Simulation summary

## a single Au adatom on Ti(0001) under 3% of biaxial tension
transition-state theory on r²SCAN+rVV10 with PBEsol's prefactor results
remark: not checked against measurements
Γ_hop per path in the easiest direction at 25 °C: 1.2e+10 s⁻¹
Γ_hop per path in the easiest direction at 100 °C: 3.1e+10 s⁻¹

## Si(100)-(2×1)-H phase with all dimers doubly occupied as H–Si–Si–H, band of the umbrella of CH3 bonded to Si (3 modes per cell) at the reacting site after the step Si-H* + SiMe3(NMe2) → Si-SiMe3* + HNMe2, computational cell 1.2 nm² in area
GGA-PBEsol results
remark: not checked against measurements; the product may have lower forms
integrated IR absorption intensity per cell, polarised along the surface normal: 6.6 km/mol

## short-circuited ZrN(111)/Al0.75Y0.25N(0001)/ZrN(111) capacitor with a wurtzite film and N-terminated electrodes, 8 cation planes thick, ordered alloy (minority cations in zigzag chains), epitaxially strained rock-salt ZrN, single polar domain, cation planes indexed along the polarization direction
r²SCAN+rVV10 results
remark: not checked against measurements; an electrode reconstructed; an interface reacted
out-of-plane polar displacement of cations relative to anions in cation layer 1: 0.29 Å
out-of-plane polar displacement of cations relative to anions in cation layer 2: 0.53 Å
out-of-plane polar displacement of cations relative to anions in cation layer 3: 0.55 Å
out-of-plane polar displacement of cations relative to anions in cation layer 4: 0.55 Å
out-of-plane polar displacement of cations relative to anions in cation layer 5: 0.55 Å
out-of-plane polar displacement of cations relative to anions in cation layer 6: 0.56 Å

## gas-phase dissociative electron attachment e⁻ + Hf(OMe)4(thf) → Hf(OMe)4⁻ + THF, thf: tetrahydrofuran
ωB97M-V//ωB97X-D3(BJ) results
remark: not checked against measurements
thermochemical onset at 0 K: 1.37 eV

## Ge vacancy near the interface in a HfO2/SiO2/Si0.5Ge0.5(001) stack, Si0.5Ge0.5 strained to Si, at 1.7 Å into Si0.5Ge0.5 off interface 1, the Si0.5Ge0.5 (001) upper face bordering SiO2, with bonds to 4 Si
HSE results
remark: one site in one model; shallow levels aren't counted; a nearby site is lower; a lower state of another sort isn't counted; includes a wider rearrangement of the stack
stable charge state at the VBM of Si0.5Ge0.5: 0.00 e
favored charge state under n-type-limit conditions, E_F = E_C of Si0.5Ge0.5: -2 e

## cobalt at the coincidence-lattice interface of rhodium (111) with the nitrogen-terminated (0001) face of WC-type TaN, Γ = 1/1.00 atoms/nm², 16:13 interface supercell, twisted by 13.9°, TaN lattice strained 1.5% and 1.5%
GGA-PBEsol results
remark: not checked against measurements; an idealized interface, with no sites tried inside the TaN
segregation energy at the preferred site with respect to the substitutional position in bulk Rh (negative = exothermic): -0.35 eV

## amorphous As2Se3, one CH4 molecule, at one cell's lowest site, centred 2.63 Å from the nearest atom of the undisturbed glass, closest contact H to Se 2.70 Å, at rest
r²SCAN+rVV10 results
remark: a learned potential made the glass
13th highest harmonic eigenfrequency of the guest with the glass immobilised: 160 cm^-1
14th highest harmonic eigenfrequency of the guest with the glass immobilised: 140 cm^-1
15th highest harmonic eigenfrequency of the guest with the glass immobilised: 120 cm^-1

## amorphous mixed oxide of indium, gallium and zinc in the atomic proportions 2:1:3, O atom (bonded to 4 Zn at 1.91 to 2.07 Å), melt-quench model no. 4, without defects
LAK on r²SCAN geometries results
remark: such values missed their lab check; a learned potential made the glass; the sign means little, as η is near 1
nuclear quadrupole coupling constant C_Q of ¹⁷O: 1.32 MHz

## formation of NH3 and HfF3(OH) from H2O and HfF3(NH2) in aqueous solution, undissociated solutes at 1 mol L⁻¹ in pure water, no explicit solvent molecules
PBE0-D3(BJ)/SMD//B3LYP-D4 results
remark: checked against only a few measurements
change in Gibbs energy on reaction at 25 °C: -69.2 kJ/mol

## reaction Ru(hfac)2(CO)2* → Ru(CF3C(O)CC(CF3)O)(hfac)(CO)2* + H* on Ru(0001) precovered with 0.6 hfac per nm², 1.59 nm² cell, hfac: hexafluoroacetylacetonate
rev-vdW-DF2 results
length of the breaking C-H bond in the transition state: 1.71 Å
modulus of the imaginary harmonic frequency of the transition structure on a rigid slab: 929 cm^-1
net charge on the adsorbate at the saddle point (Bader partitioning): -1.89 e
ZPE correction to the forward barrier: -0.18 eV

## wurtzite GaN [P63mc], Ca on Ga's site next to Si on Ga's site, net spin 1 μB at charge +1 and 0 μB at charge 0
HSE results
remark: from an extrapolated curve; such values missed their lab check
E(q = +1, R_eq of q = 0) − E(q = +1, R_eq of q = +1): 0.50 eV
electron–phonon coupling strength (Huang–Rhys factor) in charge state +1, from the geometry of charge state 0: 13

## loss of one H atom from adsorbed N2H4 to the Mo(321) surface, leaving NH2NH* and H*, at a NH precoverage of 12.6 per nm², slab area 1.11 × 10⁻¹⁴ cm² per cell
harmonic transition-state theory on r²SCAN+rVV10//rev-vdW-DF2 results
remark: the same calculation in rev-vdW-DF2 missed its lab check on clean surfaces' barriers
log10(k_f/s⁻¹) at 200 °C: 7.8
log10(k_f/s⁻¹) at 300 °C: 8.7
log10(k_f/s⁻¹) at 400 °C: 9.3
common logarithm of the rate constant of the back reaction in s⁻¹ per site, at 300 °C and unit coverages: -3.5

## trimolybdenum silicide [Pm-3n], Cu_i defect
r²SCAN results
partial charge on copper from Bader analysis: -0.87 e
local magnetic moment on Cu: 0 Bohr magnetons
relaxation volume: 18.3 Å³
closest Cu-Si contact: 2.05 Å
closest Cu-Mo contact: 2.25 Å

## amorphous HfO2 with 6.7 F per nm², Cl atom (in ClF; bonded to F) of reacted ClF3 (split into ClF2 (on Hf) and F (on Hf)), coverage 0.84 per nm²
r²SCAN ΔSCF on r²SCAN+rVV10 geometries results
remark: not checked against measurements; one small patch, and a learned potential made the glass; the surface is metastable, as it has a lower form; other products may be lower; less sure, as electrons probably drifted into a level that the hole pulls down
Cl 2p3/2 chemical shift referenced to the chlorine atom bonded to 3 F in the free ClF3 molecule: -6.53 eV
Cl 2p3/2 final-state shift (screening part only) vs. Cl bonded to 3 F in ClF3(g): -1.94 eV

## Ge atom inserted into amorphous Ta75Si25, relaxed from the largest voids, site-averaged
r²SCAN results
remark: a learned potential made the glass
Bader charge of Ge at its equilibrium site: -1.05 e
Bader volume of Ge at its equilibrium site: 17.1 Å³
local moment on the Ge atom at its resting site: 0 Bohr magnetons
distance from Ge to its nearest neighbor at rest: 2.44 Å

## titanium monosilicide [Pnma], tungsten impurity atoms dissolved, chemical potentials bounded by the elemental phases or spontaneous vacancy formation, competing compounds not considered
optB86b-vdW on r²SCAN geometries results
remark: not checked against measurements; this route is in doubt
equilibrium activation energy for diffusion by the interstitial mechanism, relative to its most stable site (Ti-rich limit): 5.20 eV
equilibrium activation energy for diffusion by the interstitial mechanism, relative to its most stable site (Si-rich limit): 6.74 eV

## the reaction 2/3 ScSi(s) + SiH2I2(g) → 2/3 ScI3(s) + 5/3 Si(s) + H2(g)
r²SCAN+rVV10//rev-vdW-DF2 results
remark: not checked against measurements
ΔE_elec of reaction: -2.12 eV
Δ_rG at 200 °C, p_i = 1 bar for every gas: -1.83 eV
Δ_rG at 300 °C, p_i = 1 bar for every gas: -1.77 eV
Δ_rG at 400 °C, p_i = 1 bar for every gas: -1.72 eV

## amorphous Ga-Zn oxide (Ga:Zn = 1:2), Ga atom (bonded to 5 O; 3.16 Å from the defect) at an O vacancy holding one H (charge -1; as H on metal; the missing O was bonded to 1 Ga and 2 Zn; nearest metals Zn at 1.5 Å, Ga at 1.6 Å, Zn at 1.9 Å, Ga at 3.2 Å and Zn at 3.2 Å)
HSE06 on r²SCAN geometries results
remark: such values missed their lab check; a learned potential made the glass; metals trap two of the electrons, and in HSE06 such forms are almost never as stable as charge +1
nuclear quadrupole coupling constant C_Q of ⁷¹Ga: -26.3 MHz

## bixbyite yttrium oxide, (Ge_Y + N_O) complex, charge +1, C1 symmetry, local vibrational mode: the 3rd highest of 4
r²SCAN results
remark: its lab check passed, but had no case like this; may lie within the host's longitudinal optical band
isotopic shift in harmonic frequency on replacing the defect's ¹⁴N with ¹⁵N: -4.2 cm^-1

## a-GaZnO (Ga:Zn = 1:5), Zn atom (bonded to 4 O; 2.60 Å from the defect) at an O vacancy (charge 0; the missing O was bonded to 2 Ga and 1 Zn; nearest metals Ga at 1.3 Å, Ga at 1.5 Å, Zn at 2.6 Å, Zn at 3.1 Å and Zn at 3.1 Å)
LAK on r²SCAN geometries results
remark: such values missed their lab check; a learned potential made the glass
C_Q (e²qQ/h) of ⁶⁷Zn: -19.9 MHz

## GeSe with an amorphous structure, reaction Ge-Se + NH3 → Ge-NH2 + H-Se of one molecule with one Ge-Se bond, attack on Ge bonded to 3 Se, cleaving one 2.51 Å bond to Se that bridges 2 Ge at 101°, site chosen for low product energy
r²SCAN+rVV10 results
remark: this method missed its lab check on reaction energies; a learned potential made the glass; other bonds change too; the attacked bond doesn't fully break
ΔG_rxn (25 °C, each gas at 1 bar): 1.05 eV
ΔG_rxn (400 °C, each gas at 1 bar): 1.65 eV
ΔG_rxn (900 °C, each gas at 1 bar): 2.39 eV

## aluminum (110) (clean starting surface, added fluorine coverage 8.9 nm⁻²), recoil ejection of AlF from the surface, kick along the outward normal to the group AlF as a whole, which has 4 Al-F and 1 Al-Al bonds to the surface and whose Al lies 1.43 Å below the highest atom, 0.90 nm² cell at 0 K, one trajectory after a recoil of 11.63 eV
r²SCAN molecular dynamics results
AlF displacement along the outward normal at t = 83.23 fs: 3.51 Å
AlF displacement along the outward normal at t = 106.87 fs: 4.04 Å
AlF displacement along the outward normal at t = 136.94 fs: 4.54 Å
AlF displacement along the outward normal at t = 190.98 fs: 5.02 Å
AlF displacement along the outward normal at t = 262.85 fs: 5.51 Å

## gas-phase oxidative addition NbCp(CO)3 + SiH2Cl2 → NbH(SiHCl2)Cp(CO)3
ωB97M-V//ωB97X-D3(BJ) results
remark: this method missed its lab check on activation energies
TS enthalpy at 298 K relative to separated reactants (singlet pathway, step 2 of 2): -98.9 kJ/mol

## a-InGaO (In:Ga = 1:2), O atom (neighbours Ga at 1.83 Å (which has 4 O), In at 2.10 Å (5 O), In at 2.26 Å (5 O)), melt-quench model no. 4, without defects
r²SCAN ΔSCF results
remark: not checked against measurements; a learned potential made the glass
ΔBE(O 1s) relative to the O mean in the defect-free film: 0.15 eV

## beta-Ga2O3 [C2/m], Mg on Ga's site next to Zn on Ga's site, charge -1, spin 1/2, on the Ga site with 4 O at a mean 1.84 Å and the Ga site with 6 O at a mean 2.00 Å, about C1 symmetry, nucleus: Zn with 4 O at 1.89 to 1.99 Å, part of the defect, 1.99 Å from the atom with the most spin
r²SCAN on HSE06 geometries results
eQV_zz/h (⁶⁷Zn): 23.3 MHz
local spin population from Voronoi analysis: 0.014 electrons

## pristine NiSi(010) in the Pnma setting with b as the smallest lattice parameter, surface Ni atom (bonded to 5 Si, and to Ti of the adsorbate; 0.1 Å below the adsorbate-free surface's top heavy atom) beside reacted TiBr4 (split into Br3Ti (on Ni and Si) and Br (on Si)), adsorption density 0.89 nm⁻²
PBEsol ΔSCF on r²SCAN+rVV10 geometries results
remark: its lab check passed, but had no case like this; the thin slab distorts; the surface is metastable, as it has a lower form; its calibration, in a metal, may not carry over; other products may be lower
BE(Ni 2p3/2) relative to the Fermi edge with single-line experimental calibration: 853.38 eV

## TiN(001)/a-HfO2/a-SiO2/TiN(001) with 1.7 nm⁻² of excess O, N atom (bonded to 6 Ti at 2.07 to 2.12 Å; 3.0 Å from the defect's centre; 2.1 Å into the electrode from the electrode's outer plane against the amorphous HfO2) at an N vacancy (4.2 Å into the electrode from the electrode's outer plane against the amorphous HfO2) in a stack
LAK ΔSCF on r²SCAN geometries results
remark: atoms' shifts narrowly missed their lab check; one small model of the interface; the stack has a lower, rebuilt form
N 1s XPS peak position in binding energy (E_F = 0, calibrated to one measured peak): 397.27 eV
N 1s XPS chemical shift from the mean line of the electrode interior in the defect-free stack: 0.15 eV

## Al(acac)I adsorbed on Al/Cu-terminated θ-CuAl2(101), acac: acetylacetonate
rev-vdW-DF2 results
d_max(C-O) within the adsorbate: 1.48 Å
d(Al–I) in the adsorbate: 2.51 Å

## aluminum nitride, (Ge_Al + Zr_Al) complex, charge +1, spin 1/2, about Cs symmetry, nucleus: Al with 4 N at 1.85 to 1.90 Å, 3.2 Å from the atom with the most spin, mean of 2 alike
PBEsol on HSE06 geometries results
remark: this charge is never the stable one
local spin population from Voronoi analysis: 0.005 electrons

## a-InGaO (In:Ga = 2:1), O atom (neighbours Ga at 1.89 Å (which has 4 O), Ga at 1.93 Å (4 O), In at 2.17 Å (5 O), In at 2.56 Å (5 O); 1.69 Å from the defect) at an O vacancy (charge +2; the missing O was bonded to 3 In and 1 Ga; nearest metals In at 2.1 Å, Ga at 2.1 Å, In at 2.4 Å, In at 2.7 Å and Ga at 3.1 Å), 1 eV broadening, energies calibrated against the measured ZnO peak
r²SCAN with half a core hole results
remark: not checked against measurements; a learned potential made the glass
O K-edge XAS peak cross-section (1st of 3 peaks): 1.40 Mb
oxygen K-edge photoabsorption cross section at peak 2 of 3: 1.27 Mb
O K-edge XANES peak cross-section (peak 3 of 3): 0.59 Mb

## HfZrO4 [Pc], Si on Hf's site next to Si on Hf's site, polar orthorhombic phase, Hf and Zr in alternate (001) planes, charge 0, C1 symmetry, local vibrational mode: the 2nd highest of 3 found about its light atoms, mainly a stretch of O-Si
RPBE at r²SCAN's lattice results
remark: its lab check passed, but had no case like this; may lie within the host's longitudinal optical band
harmonic mode frequency ω (96-site supercell, Brillouin zone sampled at one point): 798 cm^-1

## splitting of surface-bound WO2Cl into adsorbed WO2 and one chlorine adatom on the silicon-terminated (112) face of tetragonal WSi2 precovered with 12.9 oxygen atoms per square nanometer, slab area 1.24 × 10⁻¹⁴ cm² per cell
RPBE//rev-vdW-DF2 results
remark: this method puts whole depositions too far uphill; the surface itself rearranges; the layer rearranges into a higher form than its reference, and a lower one may exist; may include a further rebuilding of the surface
reaction energy with each species adsorbed separately: -0.05 eV